formula & case & functional & remark & result \\
\hline
hydroxylated monoclinic HfO₂(1̄11) surface (2.3 terminal OH/nm², 2.3 bridging OH/nm²) & N atom (in C12H29N3Ta; bonded to C and Ta, and to Hf of the surface) of the adsorbed product of the step O-H* + Ta(NtBu)(NEt2)3 → O-Ta(NtBu)(NEt2)2* + HNEt2, coverage 0.76 per nm² & HSE06 ΔSCF on r2SCAN+rVV10 geometries & its lab check passed, but had no case like this; the product may have lower forms & N 1s binding energy (referenced to the vacuum level of the adsorbate-free surface, calibrated to one measured line) 401.53 eV \\
reaction Rh(EtCp)(chd)* + H* → Rh(chd)* + EtCpH* on Rh(100) & EtCpH: 1-ethylcyclopentadiene, chd: 1,3-cyclohexadiene & rev-vdW-DF2 & this method puts whole depositions too far uphill & energy of reaction with all species adsorbed separately -2.09 eV \\